In<sub>2</sub>GeGa<sub>2</sub>Te<sub>5</sub> (R3m, no. 160) ((0001)-plane biaxial strain: -1%) was studied in DFT (PBEsol), where its density of states within about 0.2 eV of the Fermi level equals 0.413 states/eV per atom and its mean in-plane stress, positive in tension equals -0.657 GPa.